compound; space group; case; functional; longest Fe–neighbour distance in the first coordination sphere [Å]; strain perpendicular to the (100) plane [%]
marcasite-type FeSe2; Pnnm; +1.2% biaxial strain in the (100) plane; DFT (PBEsol); 2.356; -0.750